Calculated properties

## TaSnAsO$_6$ (P312)
SOGGA results
lowest Γ-point phonon frequency excluding acoustic modes (imaginary reported as negative): -85.59 1/cm

## Rh$_2$LaB$_2$O (I4/mmm)
DFT-PBEsol results
lowest Γ-point phonon frequency excluding acoustic modes (imaginary reported as negative): 115.5 1/cm